Computed values

Compound	Symmetry	System	Method	Remark	Result
Hf4AuC2P	P-6m2	(11-20) surface, 6.6 Å film	r²SCAN	-	surface energy 2.26 J m⁻²
Ti3ZnAl	C2/c	In substituting for Al, 1 in 6	PBEsol	-	energy of substitution 0.35 eV
Ba1 In4 Ir1	Pmma	lead atom occupying an indium lattice site (next to 2 Ir), sublattice concentration 1/16	r²SCAN	-	electronic DOS in a window of about ±0.4 eV centered on the Fermi energy 0.287 states/eV per atom
Mo6 Ta2 Ti1(112̄0) slab	P3̄1m	d_slab = 7.7 Å	BEEF-vdW	-	electronic DOS in a window of about ±0.2 eV centered on the Fermi energy 0.926 states/eV per atom
PZO(100) slab	P2₁/c	d_slab = 13.9 Å	MACE-MPA-0 (machine-learned potential)	-	surface energy 0.40 J m⁻²
lithium trivanadate	P2₁/m	neutral oxygen interstitial, calculated in a cell of 48 atoms	GW (G0W0 from PBE)	-	theoretical largest gap near EF 2.449 eV; theoretical occupied-unoccupied gap 2.449 eV
CsCrVCl6	P312	neutral Li interstitial, 27-atom cell, from the pure elements	r2SCAN+rVV10	-	energy of formation -1.87 eV
Fe4 Ni1 Pt5(101) slab	P4/mmm	d_slab = 10.6 Å	HISS	doubtful: it includes the strain energy of another functional's geometry	surface energy 1.80 J m⁻²